First-principles data

Compound; Symmetry; Case; Theory; Result
lanthanum tantalate; Cmc2_1, no. 36; +3% equibiaxial strain in (100), other strain components zero; DFT-HSE06; "calculated lowest direct bandgap 5.366 eV; E_strained − E_unstrained 18.75 meV per atom; mean in-plane normal stress in the tension-positive convention 6.702 GPa"
InGaPSb; Pmm2, no. 25; under uniaxial strain of +3% in the [100] direction, other dimensions fixed; PBEsol+D3(BJ); "E_strained − E_unstrained 7.201 meV per atom; uniaxial stress (tension positive) 2.872 GPa"
ZrSi2-type hafnium digermanide; -; +0.75% (001) biaxial strain; DFT-PBEsol; "density of states within about 0.2 eV of the Fermi energy 0.269 states/eV per atom; E_strained − E_unstrained 1.193 meV per atom; mean in-plane normal stress in the tension-positive convention 1.460 GPa"
Lu3Cu2AgO6; C2/m, no. 12; -; SevenNet-0 (machine-learned potential); bulk modulus B 113 GPa